Computed values

rhombohedral Al2 Ga2 N3 P1 in R3m, (11-20) surface, thickness t = 4.9 Å by HISS (remark: doubtful: it includes the strain energy of another functional's geometry) => E_surf 1.31 J/m²